An In atom (bonded to 4 O; 2.50 Å from the defect) at interstitial H (charge -1; as H on metal; nearest metals Zn at 1.6 Å, In at 2.5 Å, Zn at 2.7 Å, Zn at 3.0 Å and In at 3.1 Å) in InGaZnO4 (amorphous, low density, 4.75 g/cm³) was studied in r²SCAN (remark: not checked against measurements; a learned potential made the glass; usually not the lowest form at this charge; includes a lasting rearrangement of the glass; without the cell's charged background, about 0.2 eV higher per unit of positive charge; with the core hole its sign may differ), where its initial-state In 1s binding-energy shift (relative to its element's mean in the defect-free film) equals 0.10 eV and its initial-state In 1s binding-energy shift (relative to the same atom without the defect) equals -0.12 eV.